Calculated properties

Within DD-RSH-CAM, vanadium on the Be site in wurtzite BeO (remark: this method missed its lab check on levels) is found to have a no-phonon line energy for hole trapping by the defect in charge state 0 of 6.50 eV, a relaxation energy E_rel (hole capture, initial charge 0) of 1.37 eV, a ⟨ħω⟩ (h⁺ capture, initial q = 0) of 103 meV, a lower bound to the Huang-Rhys S factor for hole capture at a centre in charge state 0 of 13.3, a classical barrier height Eb for nonradiative h⁺ capture at q = 0 of 4.80 eV and an emission peak energy for radiative hole capture in charge state 0 of 5.13 eV. N in an interstitial position (Nᵢ) in OsAl (space group #221) (N at its preferred site, with 2 Al and 4 Os in its coordination shell) was studied in r2SCAN, where its lowest of the three local vibrational mode energies of N (host atoms fixed) equals 62 meV, its intermediate ħω of the three localized N modes in a rigid host lattice equals 62 meV and its energy of the highest of the three local vibrational modes of N in a frozen host lattice equals 92 meV. Within rev-vdW-DF2, nitrogen transfer from adsorbed CH₃C(CH)(CH₃)N to the Si-terminated (10-11) surface of hexagonal MoSi₂ to form adsorbed CH₃C(CH)CH₃ (remark: not checked against measurements) is found to have an energy of reaction with all species adsorbed separately of 0.47 eV. A Ga atom (bonded to 4 O; 3.86 Å from the defect) at an O vacancy holding two H (charge +2; as one H on metal and a hydroxyl; the missing O was bonded to 3 In and 1 Zn; nearest metals In at 1.8 Å, Zn at 2.0 Å, In at 2.4 Å, In at 2.6 Å and Ga at 3.5 Å) in a-InGaZnO₄ was studied in r2SCAN (remark: such values missed their lab check; a learned potential made the glass; includes a lasting rearrangement of the glass), where its C_Q(⁷¹Ga) equals 9.9 MHz and its electric-field-gradient (EFG) asymmetry η equals 0.84. A Zn atom (with a share of the trapped electrons; neighbours O at 1.95, 1.98 and 2.08 Å; nearest metal Ga at 2.40 Å; 4.55 Å from the defect) at interstitial H (charge -1; as a hydroxyl; nearest metals Zn at 2.2 Å, Ga at 2.3 Å, Zn at 2.5 Å, Zn at 2.6 Å and Zn at 2.7 Å) in a-GaZnO (Ga:Zn = 1:5) was studied in r2SCAN (remark: not checked against measurements; a learned potential made the glass; metals trap two of the electrons, and in HSE06 such forms are almost never as stable as charge +1; includes a lasting rearrangement of the glass; without the cell's charged background, about 0.2 eV higher per unit of positive charge; with the core hole its sign may differ), where its ΔEB(Zn 1s, initial state) with respect to the pristine-film Zn average equals 0.49 eV and its initial-state Zn 1s core-level binding energy shift relative to the same atom in the defect-free structure equals 0.36 eV. an isolated neutral Ru–Bi atom pair (ΔE = E_pair − ΣE_atom, lowest electronic state identified) was studied in scalar-relativistic ωB97M-V (remark: not checked against measurements), where its energy relative to the separated atoms at R = 0.9 Å equals 489.5 eV, its energy relative to the separated atoms at R = 1 Å equals 312.1 eV and its energy relative to the separated atoms at R = 1.1 Å equals 203.2 eV. Interstitial Cl in CoAl (space group Pm-3m) (under 1 bar each of HCl and H2, if no compound forms) was studied in r2SCAN (remark: not checked against measurements; run without spin, though r2SCAN would give the crystal moments; the small cell strains the interstitial, raising its energy), where its log10 of the equilibrium concentration of dissolved Cl in atoms per host atom at 100 °C equals -122.3, its log10 of the equilibrium concentration of dissolved Cl in atoms per host atom at 400 °C equals -69.9 and its log10 of the equilibrium concentration of dissolved Cl in atoms per host atom at 800 °C equals -45.6. Within r2SCAN, Cu on the Al site (Cu(Al)) in B3 AlP (charge state -2) is found to have a separation between the copper atom and each of its 4 nearest phosphorus atoms of 2.30 angstrom and a spring constant along the Cu–P axis for each of the 4 nearest P atoms of 3.6 eV/Å². Within PBEsol on r2SCAN geometries, the intrinsic stacking fault on (111) in Ir (space group Fm-3m) (in a short supercell) (remark: the same calculation in r2SCAN missed its lab check on alloys) is found to have a fault energy per unit area of 405 mJ/m². Within RPBE, the fcc Al Σ5(210)[001] symmetric tilt grain boundary with substitutional Hg (uniaxial tensile strain along the GB normal at 0 K with fixed transverse dimensions, one mercury atom per 0.18 nm² of GB, bicrystal of 32 sites, 4.0 Å wide at its narrowest, 15 Å between GBs) (remark: not checked against measurements; usually a few % past an instability) is found to have a theoretical tensile strength from the maximum of the normal stress–strain curve of 5.2 GPa. Within PBEsol, randomly placed Pd atoms on Si sites in PdSi (space group Pnma) (6.2 per 100 lattice sites, or 12% of the Si sites) (remark: a cell changed shape, which a film might not allow) is found to have a typical spacing from one silicon atom to the closest other silicon atom of 2.68 angstrom, a typical nearest-neighbor distance from Si to Pd of 2.40 angstrom and a typical spacing from one palladium atom to the closest other palladium atom of 2.74 angstrom. (001) cleavage of In (space group #139) (body-centred tetragonal structure, cut between atomic planes 2.52 Å apart) was studied in r2SCAN+rVV10 on r2SCAN geometries (remark: not checked against measurements; in r2SCAN the structure is unstable, or nearly so, even before it's strained), where its Griffith work of fracture after relaxation in a 1×1 in-plane cell (both fracture surfaces together) equals 1.023 J m-2, its unrelaxed cleavage energy (total for both faces) equals 1.034 J m-2 and its ideal cleavage strength (rigid separation, estimated at the opening where the r2SCAN stress peaks) equals 4.50 GPa.